Calculated properties

With HISS, we obtain for an O vacancy with added H near the interface of SiO2 on Si0.75Ge0.25(001) strained to Si (in the amorphous SiO2, 5.6 Å away from interface 1) (remark: one site in one model; shallow levels aren't counted) a thermodynamically stable charge state for EF at the Si0.75Ge0.25 valence band maximum of 1 e and a stable charge state at the CBM of Si0.75Ge0.25 of 0.00 e. Calculations on Al(CH3CH(CH2)CH3)2(Me-amd) adsorbed on Al-terminated θ-CuAl2(001) (Me-amd: N,N'-dimethylacetamidinate) with detailed balance with unit sticking on optB88-vdW//rev-vdW-DF2 (remark: the same calculation in rev-vdW-DF2 missed its lab check on binding energies) yield a log10 k_des (s⁻¹) at 200 °C of -0.3. Calculations on the band of the Si-O stretch of OH bonded to Hf and Si (one mode per cell) at the reacting site before the step O-HfCl(OH)2* + H2O → O-Hf(OH)3* + HCl (earlier: HfCl4 binds at O-H and loses Cl as HCl, then H2O replaces the grafted group's Cl with OH, releasing HCl (twice)) on α-cristobalite SiO2(101) slab bearing 4.9 single silanols (≡Si-OH) per square nanometer of surface (slab model with a cell area of 1.6 nm²) with DFT-PBEsol (remark: such values missed their lab check in r2SCAN+rVV10) yield a ν̃_harm of 815 cm-1. With DFT-r2SCAN, we obtain for Rh (fcc) sigma-7 (321)[-111] symmetric tilt grain boundary with Sn solute (one impurity atom per 0.81 nm²) (remark: only its sign was checked against measurements; the host has moments that may be an artifact) a Rice-Wang change in work of separation per solute atom, solute left in its as-cleaved position (negative if embrittling) of -1.25 eV and a change in work of separation per unit area (solute left in its as-cleaved position) of -0.25 J/m^2. Calculations on the Cl_O defect in corundum-type gallium sesquioxide (charge state +1, free-carrier scattering neglected, defect concentration 1 × 10²⁰ cm⁻³, T = 300 K, RTA) with PBEsol (partly with r2SCAN force constants) + T-matrix and Boltzmann transport (remark: the same calculation in r2SCAN missed its lab check on dopants that give free carriers; the defect's scattering is probably a little low) yield a vibrational frequency below which modes carry 50% of the phonon heat flux of 2.4 THz and a MFP at the 50% point of the phonon thermal conductivity accumulation function of 63 nm. Calculations on a surface Mo atom (bonded to 10 Mo, and to 2 C of the adsorbate; 0.1 Å above the adsorbate-free surface's top heavy atom; one of 2 alike) beside intact adsorbed C2H2 on clean Mo(110) surface (coverage = 0.89/nm2) with RPBE ΔSCF on r2SCAN+rVV10 geometries yield an EB(Mo 3d5/2) (EF = 0, calibrated to one experimental line) of 227.85 eV and a Mo 3d5/2 CLS relative to the substrate component of -0.05 eV. Calculations on gold impurity atoms dissolved in zirconium(IV) carbide (Fm-3m) (rich limits from the elemental reference phases or the onset of spontaneous vacancy formation, neglecting secondary compound phases) with optB86b-vdW on r2SCAN geometries (remark: not checked against measurements) yield a Q_int (equilibrium, Zr-rich, from the most stable site) of 7.30 eV and a Q_int (equilibrium, C-rich, from the most stable site) of 6.12 eV. With DD-r2SCAN, we obtain for B on Al's site next to Sc on Al's site in wurtzite AlN (P63mc) (in its lowest form at each charge) (remark: not checked against measurements) a trace of the relaxation volume tensor for q = +1, EF at the VBM of 2.8 Å3, a ΔV_rel (q = +1, EF = EC) of 9.8 Å3, a dΔE_f/dε for (001) in-plane biaxial strain (positive in tension), q = +1, εF = 0 at the VBM of -18 meV/%, a lowest slope of formation energy vs. tensile strain among defect orientations, uniaxial stress along [100], charge +1, Fermi level at the valence band maximum of -43 meV/% and a maximum strain derivative of the defect formation energy over orientations, uniaxial tension along [100], charge state +1, Fermi level at the VBM of 67 meV/%. Calculations on wurtzite-structure ZnO containing 4.17 at.% lithium and 4.17 at.% aluminum relative to total cations (no applied stress, one quasirandom Zn44Li2Al2O48 supercell, lowest-energy route found for polarity inversion of 48 f.u., path unconstrained) with HSE06 on r2SCAN+rVV10 geometries yield a calculated VBM–CBM gap (at the transition state) of 2.64 eV. With DFT-PBEsol, we obtain for the band of the skeletal bend at C bonded to three C and Hf (mixed with the motion of the slab's own bonds; the lower in wavenumber of 2 such; 2 modes per cell) at the reacting site after the step Si-H* + Hf(MeCp)2Me(OMe) → Si-Hf(MeCp)2(OMe)* + CH4 on Si(100)-(2×1), with one H on each dimer atom (1.2 nm² cell) (remark: the product may have lower forms; less sure, as it couples to atoms that were held) an intensity-weighted average harmonic wavenumber of 321 cm-1. With LC-ωPBE-D3(BJ)/SMD//B3LYP-D4, we obtain for H3O⁺-assisted hydrolysis of Ga(OH)2(H2O)–PH2 (a cluster mimicking GaP) at the Ga–P bond in water (hydrolysis route, +1 explicit H2O, 1 M etchant) (remark: this method missed its lab check; includes the metal's uptake of water; the metal may hold too few waters; with so few waters the separated reactants lie too high, so the etchant seems too reactive) a Gibbs free energy of the product complex relative to the separated reactants at 25 °C of -15.4 kJ mol⁻¹. With DD-PBE0 on HSE06 geometries, we obtain for F on O's site next to Lu on Hf's site in monoclinic HfO2 (P21/c) (charge +1, spin 1/2, on the O site with 3 Hf at a mean 2.08 Å, about C1 symmetry, nucleus: Hf with 7 O at 2.04 to 2.26 Å, 3.51 Å from the atom with the most spin) (remark: the isotropic part lacks core polarization) a Hf-177 isotropic HFCC of -4.16 MHz and a ¹⁷⁷Hf anisotropic hyperfine parameter b (A∥ = a + 2b) of 0.05 MHz. Calculations on a Ga atom (bonded to 5 O; 2.62 Å from the defect) at an O vacancy (charge +2; the missing O was bonded to 3 Ga; nearest metals Ga at 1.8 Å, Ga at 1.9 Å, Ga at 2.6 Å, Ga at 3.2 Å and Ga at 3.3 Å) in amorphous gallium zinc oxide with an atomic Ga:Zn ratio of 5:1 with HSE06 on r2SCAN geometries (remark: such values missed their lab check; a learned potential made the glass; includes a lasting rearrangement of the glass) yield a ⁷¹Ga quadrupole coupling C_Q (eQV_zz/h) of -25.6 MHz. Calculations on the gas-phase dissociative electron attachment e⁻ + TiCp(NMe2) → TiCp⁻ + NMe2 with CCSD(T)//ωB97X-D3(BJ) (remark: not checked against measurements; a ground state's spin is unsure) yield a reaction threshold energy from thermochemistry at 0 K of 3.25 eV. With RPBE-D3(0) on r2SCAN+rVV10 geometries, we obtain for one H2 molecule on free-standing graphene with a four-atom hole (one C and its three neighbours) (at the transition state for passing through) (remark: the spin state depends on the k-mesh) a total spin magnetic moment of 0.57 Bohr magnetons. With PBEsol on HSE06 geometries, we obtain for the C_O defect in bixbyite diindium trioxide (charge +3, spin 1/2, about C1 symmetry, nucleus: In with 5 O at 2.04 to 2.33 Å, 3.8 Å from the atom with the most spin) (remark: this charge is never the stable one) a NQCC of ¹¹⁵In of 368 MHz and a ∫(ρ↑ − ρ↓) dV over the atom's Voronoi cell of 0.029 electrons. With DD-RSH-CAM, we obtain for interstitial Ag in rutile MgF2 (P42/mnm) (remark: a lower state may be missing; the carriers may be the host's own; a charge may not be stable; a further charge may be stable; the guest may have taken a host atom's site; this method missed its lab check) a q_max (stable charge states) of 3 e. Calculations on V_O in amorphous In-Ga-Zn-O (In:Ga:Zn = 1:2:1 at. ratio) (32 sampled electron trap sites, EF at the CBM) with DFT-HSE06 (remark: a learned potential made the glass; not checked against measurements) yield a fraction of sites with stable charge state 0 of 56 % and a fraction of sites with stable charge state +2 of 44 %. With HSE06 on r2SCAN geometries, we obtain for an O atom (neighbours Zn at 2.03 Å (which has 4 O), In at 2.14 Å (3 O), In at 2.17 Å (5 O), In at 2.21 Å (6 O); 3.26 Å from the defect) at an O vacancy with one H 2.7 Å away (charge 0; as H on metal; the missing O was bonded to 2 In and 2 Zn; the metals nearest to the vacant site are In at 2.0 Å, Zn at 2.0 Å, In at 2.2 Å, Zn at 2.7 Å and Ga at 3.6 Å) in amorphous In-Ga-Zn oxide (In:Ga:Zn = 5:1:6) (remark: not checked against measurements; a learned potential made the glass; this form is never the stable one in HSE06) an isotropic hyperfine interaction constant of the ¹⁷O nucleus of -45.5 MHz, a principal value of A(¹⁷O) with the smallest magnitude of -36.5 MHz, an oxygen-17 principal hyperfine parameter A of intermediate magnitude of -36.7 MHz and a ¹⁷O hyperfine tensor eigenvalue of greatest magnitude of -63.1 MHz. With DD-r2SCAN, we obtain for Mn on Al's site in zinc-blende AlAs (F-43m) (in its lowest form at each charge) (remark: not checked against measurements) a P_min (q = 0), lowest principal value of the elastic dipole tensor Pij (P > 0 for expansion) of -2.6 eV, a P2 (q = 0), elastic dipole tensor eigenvalue with P1 ≤ P2 ≤ P3 (positive for expansion) of 4.0 eV and a highest principal component of the elastic dipole tensor, P_max (charge state 0, positive for expansion of the host) of 4.0 eV. Calculations on the reaction Ru(acac)2(CO)2* → Ru(CH3C(O)CHC(CH2)O)(acac)(CO)2* + H* on Ru(0001) predosed with 15.7 Zn per nm² (1.59 nm² cell, acac: acetylacetonate) with rev-vdW-DF2 yield a C-H bond length in the transition state (breaking bond) of 1.68 Å, a TS imaginary mode frequency with a frozen slab (absolute value) of 1074 cm-1, a net QTAIM charge on the adsorbate in the transition state of -0.66 e and a zero-point energy correction to the forward activation energy of -0.23 eV. Calculations on the Ga_Al–Mg_Al complex in alpha-aluminum(III) oxide (charge +1, spin 1, about C1 symmetry, nucleus: Al with 6 O at 1.82 to 1.99 Å, 6.59 Å from the atom with the most spin) with DFT-HSE06 yield an e²qQ/h of ²⁷Al of -2.53 MHz, an asymmetry parameter η of 0.44, a ∫(ρ↑ − ρ↓) dV over the atom's Voronoi cell of -0.008 electrons, a local s-channel spin population (PAW-sphere projection) of -0.003 electrons, a site-projected net spin of p character (PAW sphere) of -0.005 electrons and a Nd↑ − Nd↓ in the atom's PAW sphere of -0.002 electrons. Calculations on the F_O–Ti_Zr complex in m-zirconium(IV) oxide (charge -1, spin 1, on the O site with 3 Zr at a mean 2.09 Å, about C1 symmetry, nucleus: Zr with 7 O at 2.09 to 2.27 Å, 3.28 Å from the atom with the most spin) with r2SCAN on HSE06 geometries yield a ∫(ρ↑ − ρ↓) dV over the atom's Voronoi cell of 0.044 electrons. Calculations on He migration by the interstitial mechanism in NbAl3 (I4/mmm) with DFT-r2SCAN (remark: not checked against measurements; one hop wasn't confirmed by a DFT saddle, so a barrier may be higher) yield a diffusion barrier in the (001) plane without zero-point correction of 0.88 eV and an energy barrier to diffusion parallel to the (001) plane including zero-point vibrational energy of 0.83 eV. Calculations on Ta_i diffusion in zircon-type ZrSiO4 (path: the lowest for long-range travel along one line, charge +2) with DFT-PBEsol (remark: not checked against measurements) yield an E_mig of 0.27 eV and a ΔVm (> 0 if the migration barrier rises under compression) of 1.0 Å3. With DFT-HSE06, we obtain for the P_Si–P_Si complex in beta-trisilicon tetranitride (total spin moment of 1 μB in the +1 charge state and 0 μB in the 0 charge state, with a metastable structure in the +1 charge state) (remark: it has rearranged away from the named sites; one charge is never the lowest (negative U); such values missed their lab check) a spectral width of the emission at T = 0 K (e⁻ capture, initial q = +1) of 0.72 eV. With r2SCAN+rVV10, we obtain for the reaction Y(HCOO)* + F* + HCOOH(g) → Y(HCOO)2* + HF(g) at a top Y atom (originally bonded to 3 O and 3 F) on fluorinated (111) facet of bixbyite Y2O3 carrying 3.1 F per square nanometre (in-plane supercell area: 1.94 nm2) (remark: not checked against measurements; a state may be metastable) a ligand-uptake reaction energy of 0.16 eV. With optB88-vdW//rev-vdW-DF2, we obtain for the reaction WF6* → WF5* + F* on Si-terminated tetragonal WSi2(112) precovered with 14.5 F per nm² (1.24 nm² cell) (remark: the same calculation in rev-vdW-DF2 missed its lab check on clean surfaces' barriers; the surface itself rearranges; the layer rearranges into a lower form than its reference; the barrier may be too high, as the path starts above the reactants' lowest state; counts from the reactant's rearranged layer; the top may be too high, as its layer is in a higher form than the reactant's; may include a further rebuilding of the surface; no saddle, and the path may rise further) an energy of the highest point on the proposed path relative to the adsorbed reactant of 1.30 eV. Calculations on an In atom (bonded to 4 O; 3.21 Å from the defect) at interstitial H (charge +1; as a hydroxyl; nearest metals Ga at 2.3 Å, Ga at 2.5 Å, Ga at 2.7 Å, In at 2.9 Å and In at 3.1 Å) in amorphous In-Ga oxide (In:Ga = 1:5) with DFT-r2SCAN (remark: not checked against measurements; a learned potential made the glass; without the cell's charged background, about 0.2 eV higher per unit of positive charge; with the core hole its sign may differ) yield an In 1s binding energy shift without final-state effects, relative to the In average in the defect-free film of 0.33 eV and a defect-induced initial-state shift in the In 1s binding energy of the same atom of 0.12 eV. With BEEF-vdW on rev-vdW-DF2 geometries, we obtain for an ordered monolayer of the amine C4H11N (R-NH2 → RNH2*, R = butyl) on bare WC(0001), ending in W (remark: this kind of calculation missed its lab check) a surface density that minimises the energy per adsorbed molecule (3.9, 4.55 and 5.47 compared) of 3.90 molecules/nm². With HSE06-D3(BJ)//r2SCAN+rVV10, we obtain for the reaction Cu* + HCl(g) + 2 PMe3(g) → Cu vacancy holding 1 H + CuCl(PMe3)2(g) at a top Cu atom (originally bonded to 1 O) on bare Cu2O(111) surface (in-plane supercell area: 1.24 nm2) (remark: not checked against measurements; its electronic state is in doubt) an overall reaction energy per removed atom of -0.89 eV. Calculations on an O vacancy holding one H (charge 0; as H on metal; the missing O was bonded to 2 In and 2 Ga; nearest metals Ga at 2.0 Å, In at 2.1 Å, Ga at 2.2 Å, In at 2.2 Å and Zn at 3.4 Å) in amorphous 2:3:1 indium-gallium-zinc oxide with LAK on r2SCAN geometries (remark: not checked against measurements; a learned potential made the glass; it may ionize in a larger cell; this form is never the stable one in HSE06) yield a square root of the second central moment of the full EPR spectrum due to In, Ga and H hyperfine interactions of 421.8 mT, a root-mean-square width of the entire electron spin resonance spectrum arising from indium, gallium and hydrogen hyperfine interactions (neglecting the nucleus that broadens it most) of 71.2 mT and a spin-density participation ratio normalised to a cell of about 170 atoms of 0.043.